DFT results

Ga2Y (space group P6/mmm, No. 191), partner: Al(001) by r2SCAN+rVV10 => work of adhesion to Al(001) (r2SCAN+rVV10) 2.03 J m-2
Ta4CN3 (space group P-6m2), partner: Al(001) by r2SCAN+rVV10 => work of adhesion to Al(001) (r2SCAN+rVV10) 4.88 J m-2
Al6MoZr (space group P4/mmm, No. 123), partner: Al(001), face: (0 0 1) by r2SCAN+rVV10 => work of adhesion to Al(001) (r2SCAN+rVV10) 3.61 J m-2
CuGa3Y (space group I4mm, No. 107), partner: Al(001) by r2SCAN+rVV10 => work of adhesion to Al(001) (r2SCAN+rVV10) 2.30 J m-2
Ta3B2C (space group Cmmm), partner: Al(001) by r2SCAN+rVV10 => work of adhesion to Al(001) (r2SCAN+rVV10) 2.50 J m-2, adhesion-to-cohesion ratio for contact with aluminum (001) at the r²SCAN-rVV10 level 1.02, interface energy with Al(001) (r2SCAN+rVV10) 0.88 J m-2
Cu3GaY2 (space group Fmmm, No. 69) by r2SCAN+rVV10 => work of adhesion to Al(001) (r2SCAN+rVV10) 2.64 J m-2, adhesion-to-cohesion ratio for contact with aluminum (001) at the r²SCAN-rVV10 level 1.08